Simulation summary

| crystal | case | functional | remark | result |
|---|---|---|---|---|
| dried amorphous SiO2, with strained, exposed Si and 1.4 free OH per nm² | reaction O-H* + Si2Cl6 → O-Si(SiCl3)Cl2* + HCl (first ligand exchange; SiCl3 = trichlorosilyl), cell area 1.45 nm² | r2SCAN+rVV10 | not checked against measurements; includes a rearrangement after desorption; one patch of a glass that a learned potential made | E_des of the gas-phase product -0.22 eV |
| noncrystalline Ta2O5 surface with 4.7 OH per 100 Å² | etch step *Ta + *OH + HBr(g) → *Ta-Br + H2O(g) (HBr turning OH into H2O), before the step the site Ta has bonds to O of 1.86, 1.90, 1.93, 1.97, 2.16 and 2.17 Å, 1.27 nm² slab cell | HSE06-D3(BJ)//r2SCAN+rVV10 | not checked against measurements; a better way to the gas may need less; one patch of a glass that a learned potential made; the surface is metastable, as it has a lower form | desorption energy E_des of the volatile product 0.15 eV |
| Ta(110) with its terrace covered by 0.8 F per nm² | etch step *TaF3 + *F → TaF4(g) (the Ta is an adatom, and takes F from the terrace), 1.23 nm² supercell | RPBE//r2SCAN+rVV10 | not checked against measurements; the open-shell product is less sure | desorption energy of the volatile product 2.27 eV |
| bare amorphous Al2O3 | etch step *OH + *OH → *O + H2O(g) (H2O forming from OH and a neighbouring OH; once the site has reacted with 2 HCl), at a site with one O that starts bonded to H at 0.97, Al at 1.85, Al at 1.88 and Al at 2.40 Å, whose 0.97 Å bond breaks, 1.11 nm² cell | RPBE//r2SCAN+rVV10 | not checked against measurements; includes a rearrangement after desorption; one patch of a glass that a learned potential made | desorption energy E_des of the volatile product 0.86 eV |
| surface-chlorinated monoclinic HfO2(-111) (Cl coverage: 9.2 atoms/nm²) | ligand transfer Cl* + SiI(CH3)3 → I* + SiCl(CH3)3, which hands I to a top Hf atom (originally bonded to 4 O and 3 Cl), 1.31 nm² supercell | HSE06-D3(BJ)//r2SCAN+rVV10 | not checked against measurements; a far lower form of the product probably exists; includes a rearrangement after desorption; includes the strain of a crowded layer | desorption energy of the volatile product -1.40 eV |
| clean (001) facet of m-WO3 | etch step *W + *OH + HF(g) → *W-F + H2O(g) (HF turning OH into H2O; once the site has reacted with 1 HF), 1.08 nm² supercell | ωB97M-V//r2SCAN+rVV10 | not checked against measurements; a better way to the gas may need less | desorption energy of the volatile product 2.25 eV |
| Ge(111) surface with each topmost Ge atom bonded to one H atom | etch step (*Ge)3GeH + Br(g) → (*Ge)3Ge• + HBr(g) (Br• taking H), cell area 1.25 nm² | RPBE//r2SCAN+rVV10 | not checked against measurements | desorption energy E_des of the volatile product 0.02 eV |
| β-Si3N4(0001) with 6.0 NH2 and 6.0 NH per nm² | etch step (*N)2(*NH)SiBr + H2O(g) → (*N)2(*NH)Si(OH) + HBr(g) (H2O replacing Br), 1.50 nm² cell | r2SCAN+rVV10 | not checked against measurements; a better way to the gas may need less | desorption energy E_des of the volatile product 0.48 eV |
| (0001) surface of GaN with an Cl : top-Ga ratio of 3 : 4 | ligand transfer Cl* + Hhfac → hfac* + HCl, which hands hfac to a top Ga atom (originally bonded to 3 N and 2 Cl), 1.05 nm² supercell | RPBE//r2SCAN+rVV10 | not checked against measurements; includes a rearrangement after desorption; other bonds change too; the polar slab has an unscreened field | desorption energy of the volatile product -1.03 eV |
| Si0.5Ge0.5(100) surface with OH on the Si atom and H on the Ge atom of every dimer, on alternating sides of the dimer row | etch step (*GeH)(*Si)2Si(OH) + HF(g) + HF(g) → (*GeH)(*Si)SiF(OH) + *SiH + HF(g) (HF breaking the Si-Si back bond, with a second HF as the proton's relay), reactant geometry at Si: r(Si–O) = 1.66, r(Si–Si) = 2.35 and 2.36, r(Si–Ge) = 2.47 Å, scissile bond 2.35 Å, A_cell = 1.22 nm² | HSE06-D3(BJ)//r2SCAN+rVV10 | not checked against measurements; a better way to the gas may need less; one random arrangement of the alloy | desorption energy E_des of the volatile product 0.48 eV |
| GaF3(01-12) with one added GaF3 unit | ligand transfer F* + SiCl2(CH3)2 → Cl* + SiFCl(CH3)2, which hands Cl to the added Ga atom (originally bonded to 6 F), 2.01 nm² cell | r2SCAN+rVV10 | not checked against measurements; includes a rearrangement after desorption; the product has a lower form | desorption energy of the volatile product -0.09 eV |
| clean InAs(110) surface | etch step *AsH2 + *AsH → *As + AsH3(g) (AsH3 forming from AsH2 and a neighbouring AsH; once the site has reacted with 3 HBr), 1.57 nm² supercell | ωB97M-V//r2SCAN+rVV10 | not checked against measurements; a better way to the gas may need less; includes a rearrangement after desorption | desorption energy of the volatile product -0.09 eV |
| amorphous AlOF model | ligand transfer F* + SiHCl(CH3)2 → H* + SiFCl(CH3)2, which hands H to a top Al atom (originally bonded to 4 F and 2 O), 1.39 nm² supercell | ωB97M-V//r2SCAN+rVV10 | not checked against measurements; includes a rearrangement after desorption; one site of one small amorphous model; the starting site has a lower form | desorption energy of the volatile product -0.08 eV |
| Ru(10-10) with its terrace covered by 1.1 F per nm² | etch step *RuO2F + *F → RuO2F2(g) (the Ru is an adatom, and takes F from the terrace), 0.92 nm² supercell | r2SCAN+rVV10 | not checked against measurements; r2SCAN+rVV10's magnetism here may be an artefact | negative of the adsorption energy of the gaseous product in its most stable adsorbed form found 6.96 eV |
| pristine AlN(10-10) | etch step *NH2 + *NH → *N + NH3(g) (NH3 forming from NH2 and a neighbouring NH; once the site has reacted with 3 HBr), cell area 0.93 nm² | HSE06-D3(BJ)//r2SCAN+rVV10 | not checked against measurements; a better way to the gas may need less | desorption energy E_des of the volatile product 1.64 eV |
| bare monoclinic ZrO2(-111) | etch step *OH + *OH → *O + H2O(g) (H2O forming from OH and a neighbouring OH; once the site has reacted with 2 HF), 1.33 nm² cell | RPBE//r2SCAN+rVV10 | not checked against measurements; a better way to the gas may need less | desorption energy of the volatile product 0.92 eV |